Calculated properties

Crystal & Symmetry & System & Method & Remark & Result \\
\hline
free-standing rutile (P42/mnm) TiO$_{2}$(110) slab with 6 cation layers & - & 2×1 cell, bare, doped with 1 Ce for Ti per 38 Å² cell, dopants in the second cation layer & one-shot HSE06 on r2SCAN+rVV10 orbitals and geometries & not checked against measurements; the k-mesh can miss a band edge & depth of the valence band maximum below the vacuum level of the face near the dopants 8.68 eV; IE (face away from the dopants) 8.30 eV \\
pristine cobalt (0001) substrate & - & surface Co atom (bonded to 9 Co, and to Co of the adsorbate; 0.1 Å below the adsorbate-free surface's top heavy atom; one of 2 alike) beside intact adsorbed CoCp2, coverage 1.19 per nm² & r2SCAN on r2SCAN+rVV10 geometries & partly dissociated, with a bond stretched by over 18%; at best metastable, as a reacted form is lower & Q$_{Bader}$ of Co (ground state) -0.04 e; final-state Bader charge of Co, including the core-hole charge -0.15 e; local spin magnetic moment on Co in the ground state 1.86 μ_B; Co local spin moment in the core-ionized state 0.54 μ_B \\
indium gallium oxide (amorphous, 1 In per 1 Ga) & - & O atom (bonded to 3 In and 1 Ga; 3.44 Å from the defect) at interstitial H (charge -1; as a hydroxyl; nearest metals Ga at 2.4 Å, In at 2.5 Å, In at 2.6 Å, Ga at 3.1 Å and In at 3.2 Å) & r²SCAN & not checked against measurements; a learned potential made the glass; metals trap two of the electrons, and in HSE06 such forms are almost never as stable as charge +1; includes a lasting rearrangement of the glass; without the cell's charged background, about 0.2 eV higher per unit of positive charge; with the core hole its sign may differ & initial-state O 1s core-level shift (CLS) from the mean O binding energy in the defect-free film 0.51 eV; O 1s BE shift (initial state only, same atom, defective minus pristine) -0.06 eV \\
InGaZnO$_{4}$ (amorphous, bare surface) & - & reaction SiH(NMe2)3 → SiH(NMe2)2* + NMe2* (dissociative adsorption), 1.16 nm² cell & r2SCAN+rVV10 & one patch of a glass that a learned potential made & ΔZPE‡ relative to the adsorbed pre-reaction complex -0.03 eV; zero-point energy correction to the transition-state energy relative to the separated reactants 0.01 eV; zero-point energy correction to ΔE$_{rxn}$ (separated reactants → product) -0.02 eV \\
bare (0001)-oriented β-Si$_{3}$N$_{4}$ surface & - & surface Si atom (bonded to 3 N, and to Xe of the adsorbate; 0.4 Å below the adsorbate-free surface's top heavy atom) beside reacted XeF2 (split into Xe (on Si) and 2 × F (on Si)), coverage 0.67 per nm² & r2SCAN on r2SCAN+rVV10 geometries & the surface is metastable, as it has a lower form; other products may be lower; less sure, as electrons probably drifted into a level that the hole pulls down & final-state Bader charge of Si, including the core-hole charge 2.64 e \\
a-Si:H with 10 at.% H (H$_{12}$Si$_{108}$ model) & - & reaction Si-Si + H2S → Si-SH + H-Si of one molecule with one Si-Si bond, at one 2.36 Å bond picked as typical, with the attacked Si bonded to 4 Si, and the leaving Si to 4 Si at angles of 88°, 102° and 111° to the bond & r2SCAN+rVV10 & this method missed its lab check on reaction energies; a learned potential made the glass; other bonds change too; some cells of the glass have a lower form & reaction energy relative to the gas-phase molecule and the pristine glass (negative = exothermic) 1.85 eV \\
baddeleyite-type HfO$_{2}$ & - & H–La complex (H$_{\mathrm{i}}$–La$_{\mathrm{Hf}}$), charge +1, C1 symmetry & RPBE at r2SCAN's lattice & - & bond length r(H–O) in the defect centre 0.982 Å; H···A distance (A = nearest acceptor faced by the defect H, here O) 1.832 Å \\
a-SiO$_{2}$ with 4.1 surface OH sites per nm² & - & band of the C-C stretch of CH3 bonded to C (mixed with the C-C stretch of CH2 bonded to C and Si; one mode per cell) at the reacting site after the step O-H* + Si(nPr)Cl3 → O-Si(nPr)Cl2* + HCl, 1.5 nm² cell & GGA-PBEsol & not checked against measurements; one small patch, and a learned potential made the glass; the product may have lower forms; rough, from few k-points & IR intensity per cell summed over both in-plane directions 8.8 km/mol \\
amorphous La2Si2O7 & - & one triplet O2 molecule, at one cell's bottleneck, in a ring of 3 La, 2 Si and 5 O atoms, centred 1.63 Å from the nearest atom of the undisturbed glass, closest contact O to O 2.34 Å & transition-state theory on r2SCAN+rVV10 & not checked against measurements; a learned potential made the glass; bonds of the glass change; the search can miss sites where the gas takes an electron or reacts; one of the path's saddles is unconfirmed, so the barrier may be too low; a lower path may be missing; uncertain by an order of magnitude or more; a real film may be far more permeable & cell-specific log10 permeability (mol/(m s Pa), dilute gas, T = 25 °C) -50.3; cell-specific log10 permeability (mol/(m s Pa), dilute gas, T = 200 °C) -37.4; cell-specific log10 permeability (mol/(m s Pa), dilute gas, T = 400 °C) -30.8; cell-specific log10 permeability (mol/(m s Pa), dilute gas, T = 900 °C) -24.1 \\
As2Se3 & C2/m & interstitial Li & HSE & - & d$_{min}$(Li–Se), q = +1 2.68 Å \\
clean hexagonal La$_{2}$O$_{3}$(0001) surface after substitution of 0.8 O nm⁻² by 2 Br each & - & reaction O(surface) + 2 HBr(g) → 2 Br(surface) + H2O(g), 1.20 nm² cell & HSE06//r2SCAN+rVV10 & not checked against measurements & ΔE$_{r}$ averaged over coverage from 0 to this value -2.67 eV \\
indium zinc oxide (amorphous, 5 In per 1 Zn) & - & O atom (bonded to 3 In and 1 Zn at 1.90 to 2.22 Å), defect-free, quenched sample 6 & HSE06 on r2SCAN geometries & such values missed their lab check; a learned potential made the glass & ¹⁷O NMR quadrupolar coupling parameter C_Q -2.46 MHz \\
beta-Ga2O3 & C2/m & Rh on Ga's site, on the Ga site with 6 O neighbours at a mean 2.00 Å, net spin 2 μB at charge +2 and 1 μB at charge +1 & DD-r2SCAN & - & ε(+2/+1) − E$_{v}$ 0.82 eV; E$_{c}$ − ε(+2/+1) 4.72 eV \\
indium gallium oxide (amorphous, 2 In per 1 Ga) & - & O atom (bonded to 2 In and 1 Ga; 3.77 Å from the defect) at interstitial H (charge -1; as a hydroxyl; nearest metals Ga at 2.5 Å, In at 2.5 Å, In at 2.9 Å, In at 2.9 Å and Ga at 2.9 Å) & r²SCAN & not checked against measurements; a learned potential made the glass; metals trap two of the electrons, and in HSE06 such forms are almost never as stable as charge +1; includes a lasting rearrangement of the glass; without the cell's charged background, about 0.2 eV higher per unit of positive charge; with the core hole its sign may differ & initial-state O 1s core-level shift (CLS) from the mean O binding energy in the defect-free film 0.21 eV; O 1s BE shift (initial state only, same atom, defective minus pristine) 0.20 eV \\
bare W(110) & - & surface W atom (bonded to 10 W, and to P of the adsorbate; level with the adsorbate-free surface's top heavy atom; one of 3 alike) beside reacted PCl3 (split into P (on W) and 3 × Cl (on W)), coverage 0.88 per nm² & r2SCAN on r2SCAN+rVV10 geometries & other products may be lower & Q$_{Bader}$ of W (ground state) 0.14 e; final-state Bader charge of W, including the core-hole charge -0.47 e; peak-to-peak variation of the initial-state tungsten 4f7/2 shift among like atoms 0.17 eV \\
gaseous InCl2(NEtMe) & - & name: dichloro(ethylmethylamido)indium & binary-encounter-Bethe (BEB) theory on G0W0 levels//ωB97X-D3(BJ) & not checked against measurements & total cross section for ionization by electron impact at 10 eV 0.181 Å²; total cross section for ionization by electron impact at 12 eV 0.687 Å²; total cross section for ionization by electron impact at 15 eV 3.21 Å²; total cross section for ionization by electron impact at 20 eV 8.16 Å²; total cross section for ionization by electron impact at 30 eV 15.1 Å²; total cross section for ionization by electron impact at 50 eV 20.8 Å² \\
antipolar orthorhombic HfO$_{2}$ (space group Pbca) in which aluminum substitutes for 6.25% of the cations and hydrogen for 3.12% of the anions & - & stress-free, one quasi-random Hf30Al2O62H2 cell & HSE06 on r2SCAN+rVV10 geometries & not checked against measurements & energy relative to the polar orthorhombic Pca2_1 phase 8.4 meV per formula unit \\
gaseous TaF(NH2) & - & name: amidofluorotantalum & binary-encounter-Bethe (BEB) theory on G0W0 levels//ωB97X-D3(BJ) & not checked against measurements; a ground state's spin is unsure & peak total electron-impact ionisation cross-section 9.94 Å²; electron energy E$_{max}$ at peak ionization cross section 70 eV \\
potassium interstitial in amorphous Ta$_{50}$Si$_{20}$N$_{30}$ & - & relaxed from the largest voids, mean over sites & PBEsol on r2SCAN geometries & not checked against measurements; a learned potential made the glass & heat of solution relative to bulk K 3.18 eV \\
ordered Ga$_{0.875}$Al$_{0.125}$As & #216 & B substituting for As, an ordered alloy, on the 16e site with 4 Ga neighbours at a mean 2.46 Å & HSE & this charge state isn't settled & d$_{min}$(B–Ga), q = 0 2.08 Å; off-center displacement of B (charge state 0) 0.08 Å; d$_{min}$(B–Ga), q = -2 2.09 Å; off-center displacement of B (charge state -2) 0.03 Å \\
SiO2 on Si3N4 & - & Si atom (bonded to 2 O at 1.64 to 1.65 Å, 1 N at 1.70 Å and 1 Si at 2.38 Å; 1.5 Å from the defect's centre; 0.4 Å into the amorphous SiO2 from the interface) at an O vacancy (charge -1; spin moment 1 μB; 0.4 Å into the amorphous SiO2 from the interface) in a stack & r2SCAN ΔSCF on HSE06 geometries & atoms' shifts narrowly missed their lab check; one small model of the interface; the mean of any spin-split line; the carrier is trapped on other atoms nearby; the frozen core made Si's shifts 12% too large in test molecules; includes this model's interface dipole & silicon 2p binding energy minus its average over the interior of the amorphous Si$_{3}$N$_{4}$ lacking the defect -0.81 eV \\
gaseous InMe2(OSiH3) & - & name: dimethyl(siloxo)indium & G0W0@ωB97X-D3(BJ)//ωB97X-D3(BJ) & not checked against measurements & electron binding energy of occupied level 2, numbered downward from the highest with degenerate levels taken together 10.5 eV; electron binding energy of occupied level 3, numbered downward from the highest with degenerate levels taken together 10.6 eV; electron binding energy of occupied level 4, numbered downward from the highest with degenerate levels taken together 11.8 eV; electron binding energy of occupied level 5, numbered downward from the highest with degenerate levels taken together 12.7 eV; electron binding energy of occupied level 6, numbered downward from the highest with degenerate levels taken together 12.7 eV; electron binding energy of occupied level 7, numbered downward from the highest with degenerate levels taken together 14.2 eV \\
tetragonal (P42/nmc) phase of ZrO$_{2}$ doped with Pr on 18.8% of cation sites, with 4.69% of the O sites vacant for charge compensation & - & stress-free, one quasi-random Zr26Pr6O61 cell & GGA-PBEsol & the same calculation in r2SCAN+rVV10 missed its lab check; the tetragonal cell is distorted, and is tetragonal only on average; nearer to cubic than to tetragonal & mean static relative permittivity at constant strain 33.7; smallest principal value of ε$_{r}$^S (static) 30.1; intermediate principal static κ at fixed strain 32.9; greatest principal value of the static relative permittivity tensor at zero strain change 37.9 \\
2H-MoTe2 (P63/mmc) with C on 2.08% of the Te sites (5.4×10²⁰ cm⁻³) & - & bulk layered crystal, periodic array of neutral dopants, at the undoped r2SCAN+rVV10 lattice, no spin-orbit coupling & r2SCAN on r2SCAN+rVV10 geometries & not checked against measurements; one dopant per cell can't show mixed charge states & free-carrier-to-dopant ratio n$_{free}$/N$_{dop}$ (carriers in host bands) 0.00 \\
H$_{2}$O* decomposition to OH* and H* on the (321) face of molybdenum carrying 1.8 acetylacetonate groups per square nanometer & - & 1.67 nm² cell, acac: acetylacetonate & rev-vdW-DF2 & the layer has a lower arrangement that the search missed; the layer rearranges into a lower form than its reference & stretched O-H bond length in the TS geometry (bond breaking) 1.22 Å; ν$_{imag}$ of the transition state (magnitude, slab frozen) 1265 cm^-1; net QTAIM charge on the adsorbate in the transition state -0.35 e; ZPVE correction to the forward barrier height -0.23 eV \\
monoclinic ZrO$_{2}$ & #14 & F–Sr complex (F$_{\mathrm{i}}$–Sr$_{\mathrm{Zr}}$), in its lowest form at each charge & r²SCAN & not checked against measurements & lowest eigenvalue of the elastic dipole tensor in charge state -3, with the Fermi level at the VBM (positive for lattice expansion) 17.1 eV; P$_{2}$ (principal elastic dipole components ordered P$_{1}$ ≤ P$_{2}$ ≤ P$_{3}$, positive = expansive), q = -3, E$_{F}$ = E$_{VBM}$ 17.9 eV; highest elastic dipole principal value for the defect with charge -3, Fermi level at the top of the valence band (expansion positive) 28.8 eV \\
indium gallium oxide (amorphous, 1 In per 2 Ga) & - & Ga atom (bonded to 6 O at 1.95 to 2.22 Å), defect-free, quenched sample 7 & r²SCAN & such values missed their lab check; a learned potential made the glass & gallium-71 quadrupolar coupling C_Q 11.6 MHz; EFG asymmetry parameter η 0.78 \\
the gas-phase ligand exchange SiHCl3 + Ga(CH3)3 → SiCl3CH3 + GaH(CH3)2 & - & - & PBE0-D3(BJ)//ωB97X-D3(BJ) & not checked against measurements & H(TS) − H(separated reactants) at 298 K on the singlet (S = 0) surface 79.7 kJ/mol \\
H3PO4-mediated Al–N bond scission in the AlN model cluster AlCl2(H2O)-NHAl(OH)2(H2O) in water & - & pathway with the entering group first bound to the metal, at 1 M etchant with 3 more explicit waters & r2SCAN-D4/SMD//B3LYP-D4 & this method missed its lab check; includes the metal's uptake of water; the metal may hold too few waters; forms with a further bridge, which can be much lower, were left out & Gibbs free energy of association of the separated reactants into the reactant complex at 25 °C -34.4 kJ/mol; Gibbs free energy of the first transition state (Al-O bond formation) relative to the separated reactants at 25 °C -12.3 kJ/mol; Gibbs free energy of the intermediate (bond intact, new non-water ligand on the metal) relative to the separated reactants at 25 °C -50.4 kJ/mol; G(TS2) − G(separated reactants) for the Al–N bond-breaking step at 25 °C 1.8 kJ/mol; ΔG(separated reactants → product complex) at 25 °C -120.3 kJ/mol \\
InAlP2 (P-4m2) with C on 6.25% of the In sites (6.8×10²⁰ cm⁻³) & - & ordered alloy, periodic array of neutral dopants, at the undoped r2SCAN lattice, site symmetry m, no spin-orbit coupling & LAK on r2SCAN geometries & not checked against measurements; another form is close in energy, and other methods may prefer it & C contribution to the conduction band minimum 1.3 %; conduction band edge spin splitting (minority minus majority) -0.017 eV \\
Si-terminated bare CoSi$_{2}$(111) surface (outermost trilayer Si-Co-Si) & - & F atom (bonded to Mo; 3.7 Å above the adsorbate-free surface's top heavy atom; one of 2 alike) of intact adsorbed MoF6, coverage 0.91 per nm² & PBEsol ΔSCF on r2SCAN+rVV10 geometries & its lab check passed, but had no case like this; partly dissociated, with a bond stretched by over 18%; at best metastable, as a reacted form is lower & F 1s binding energy (referenced to the Fermi level, calibrated to one measured line) 683.76 eV \\
tantalum carbide TaC & #225 & free-standing (111) nanofilm (thickness 0.64 nm), 5 atomic layers, both faces Ta-terminated, 300 K, current along [1-21] & RPBE on rescaled r2SCAN geometries & not checked against measurements & width-normalized ballistic conductance 6.99 G₀/nm; ballistic Landauer conductance per cross-sectional area G/A 0.834 ×10¹⁵ S/m²; ballistic conductance per unit area relative to bulk 0.764; conductivity relative to bulk at the same constant relaxation time 0.357 \\